Computed values

HSE06 hybrid DFT gives Rh₄Ir₂In₃SbS₄ (P2, #3) a magnetic moment of 0.00 μ_B/atom.
r2SCAN meta-GGA predicts that Mg₂Ni₂Zn (I4/mmm, #139) has a calculated E_gap of 0.00 eV.
r2SCAN+U predicts that Sr6MgFe2WO14 (P4/n) has a heat of formation of -2.70 eV atom⁻¹.
r2SCAN meta-GGA predicts that Nb₈Co₇Ge₈ (F4̄3m, #216) has an average energy of a set of vacancies of 1.82 eV.